DFT results

formula  symmetry  system  functional  remark  result
tetragonal K₂GaH₅  P4/mmm, No. 123  using the K₂AlH₅ cell parameters  DFT (r2SCAN)  -  min. optical phonon freq. at Γ (imag. as negative) 93.95 cm^-1
Y6BiO12  R-3  -3% biaxial strain in the (11-20) plane  MACE-MPA-0 (machine-learned potential)  -  min. optical phonon freq. at Γ (imag. as negative) 104.6 cm^-1
trigonal SrLaPd₂Sb₂  P3̄m1, No. 164  -  DFT (r2SCAN)  -  min. optical phonon freq. at Γ (imag. as negative) 44.91 cm^-1
LuTaO4  P2/c  -  DFT (r2SCAN)  -  min. optical phonon freq. at Γ (imag. as negative) 93.18 cm^-1
rhombohedral EuOH  R3̄m, No. 166  -  MACE-MPA-0 (machine-learned potential)  -  min. optical phonon freq. at Γ (imag. as negative) 94.84 cm^-1
MgTaZn2  Fm-3m  -  DFT (PBEsol)  -  min. optical phonon freq. at Γ (imag. as negative) 150.2 cm^-1; total EPC strength λ 0.627; electronic mean free path ℓ at room temperature 2.784 nm
tetragonal Ti₂NbSi₂  P4/mbm, No. 127  +3% [110] uniaxial strain, lateral dimensions fixed  DFT (PBEsol)  -  min. optical phonon freq. at Γ (imag. as negative) 117.5 cm^-1
tetragonal Mg₆NiPtPd₄  I4/mmm, No. 139  under uniaxial strain of +1.6% in the [001] direction  DFT (r2SCAN)  -  min. optical phonon freq. at Γ (imag. as negative) 81.83 cm^-1
monoclinic Tl₂HSeBr  P2₁/m, No. 11  under biaxial strain of +2.4% in the (001) plane, other dimensions fixed  DFT (r2SCAN)  -  min. optical phonon freq. at Γ (imag. as negative) 16.29 cm^-1; average electronic part of the relative permittivity 5.614; directionally averaged long-wavelength refractive index 2.369
monoclinic Rb₄IrO₄  C2/m, No. 12  using the Cs₄IrO₄ cell parameters  MACE-MPA-0 (machine-learned potential)  -  min. optical phonon freq. at Γ (imag. as negative) 47.29 cm^-1
orthorhombic TaW₃  Immm, No. 71  -  EAM (force field)  -  min. optical phonon freq. at Γ (imag. as negative) 117.4 cm^-1
tetragonal PbSr₃S₄  P4/mmm, No. 123  using the BaSr₃S₄ cell parameters  hybrid DFT (HSE06)  doubtful: two programs disagree under PBEsol  min. optical phonon freq. at Γ (imag. as negative) -71.65 cm^-1
orthorhombic WPt  Amm2, No. 38  -  DFT (r2SCAN)  -  min. optical phonon freq. at Γ (imag. as negative) 114.6 cm^-1
orthorhombic GaAl₂Sb₃  Cmc2₁, No. 36  -  DFT (PBEsol)  -  min. optical phonon freq. at Γ (imag. as negative) 40.93 cm^-1; average κL at room temperature 23.69 W/m·K; isotopically pure lattice thermal conductivity κ_pure at room temperature, averaged over x, y and z 24.06 W/m·K
monoclinic PdSiS₃  C2/m, No. 12  -2.25% [010] uniaxial strain, lateral dimensions fixed  rVV10  -  min. optical phonon freq. at Γ (imag. as negative) 54.69 cm^-1
full-Heusler MnFe₂Si  -  +1.5% [001] uniaxial strain, lateral dimensions fixed  DFT (PBEsol)  -  min. optical phonon freq. at Γ (imag. as negative) 241.3 cm^-1
orthorhombic CdBe₃S₃Se  Pmm2, No. 25  under uniaxial strain of -1.5% in the [100] direction  DFT-LDA  -  min. optical phonon freq. at Γ (imag. as negative) 68.66 cm^-1
trigonal SrLaAu₂Ga₂  P3̄m1, No. 164  -  DFT (r2SCAN)  -  min. optical phonon freq. at Γ (imag. as negative) 56.01 cm^-1
tetragonal Ta₂NbRu  P4/mmm, No. 123  under biaxial strain of -2.25% in the (100) plane, other dimensions fixed  hybrid DFT (HSE06)  -  min. optical phonon freq. at Γ (imag. as negative) 133.2 cm^-1
monoclinic Ba₄SbICl₄  Cm, No. 8  -  DFT (r2SCAN)  -  min. optical phonon freq. at Γ (imag. as negative) 38.74 cm^-1; average electronic part of the relative permittivity 3.865; directionally averaged long-wavelength refractive index 1.966
orthorhombic CClN  Pmmn, No. 59  under 1.5 GPa  r2SCAN+D3(BJ)  -  min. optical phonon freq. at Γ (imag. as negative) 84.62 cm^-1
orthorhombic PtF₂Br₂  Cmmm, No. 65  -  DFT-LDA  -  min. optical phonon freq. at Γ (imag. as negative) 97.34 cm^-1
orthorhombic VWIrNi  Pmmm, No. 47  -  hybrid DFT (HSE06)  -  min. optical phonon freq. at Γ (imag. as negative) 139.5 cm^-1
trigonal GaSb₃N₃As  P3m1, No. 156  -  HSE12s  -  min. optical phonon freq. at Γ (imag. as negative) 14.69 cm^-1